DFT results

Cu2ZnSiS4 (Pmn21)
functional: DFT-r2SCAN
electronic permittivity by r2SCAN: 6.69

NdVO3 (Pnma)
functional: DFT-HSE06
remark: 4f moments left out
largest atomic moment: 1.50 μB
magnetisation: 0.00 T
lead of parallel spins over the best other order: -26 meV per magnetic atom

Li8Ag5 (I-43m)
functional: DFT-r2SCAN
volume: 16.6 Å³ per atom

ZrNbCu (P4/nmm)
functional: DFT-r2SCAN
volume: 17.5 Å³ per atom

Fe3Co4Si (No. 139), neutral point defect V_Co
functional: DFT-r2SCAN
change of the net moment by a vacancy: -2.5 μB

W3Mo (No. 225)
functional: r2SCAN+rVV10
shear modulus: 153 GPa
Young's modulus: 395 GPa

Sr7Zr8Sb(BO3)16 (No. 2)
functional: DFT-PBEsol
density: 4.12 g/cm³
energy above competing phases: 66 meV/atom

CdZnTe2 (No. 122)
functional: a search for surface states (r2SCAN)
remark: may differ on a face or cut of like energy
calculated reach of empty surface states into the gap: 0.00 eV
calculated reach of filled surface states into the gap: 0.00 eV
calculated part of the gap that surface states fill: 0.00 eV

MgZnSn2As4 (No. 82), vanadium incorporated on the Sn sublattice
functional: r2SCAN+rVV10, against HSE06's band edges
defect's donor level, below the conduction-band bottom: 0.93 eV
defect's acceptor level, above the valence-band top: 0.40 eV
defect's deepest level, from the nearer band edge: 0.40 eV

Bi12Ta3MoO28 (No. 1)
functional: DFT-r2SCAN
formation energy: -1.82 eV per atom

Fe3Pd (Fm-3m), interstitial F
functional: DFT-r2SCAN
remark: with a doubt in its output
binding energy of one added F atom: 0.04 eV

ZrGa2-type TiAl2(131)
functional: RPBE
adsorption energy of whole N2 in RPBE: -0.55 eV

Au2GeTe2S(111) (No. 36)
functional: r2SCAN+rVV10
surface energy: 0.26 J/m²

BiInO4 (No. 109)
functional: DFT-HSE06
calculated least direct gap: 0.59 eV

HoMgGe(10-10) (No. 189)
functional: DFT-r2SCAN
surface energy: 1.05 J/m²

ZrCu5Al7 (No. 44)
functional: DFT-r2SCAN
shear modulus: 84 GPa
Young's modulus: 208 GPa